Task: estimate the HISS result for TiNb6Ga (Amm2).
Answer: density of states within about 0.4 eV of the Fermi level 0.803 states/eV per atom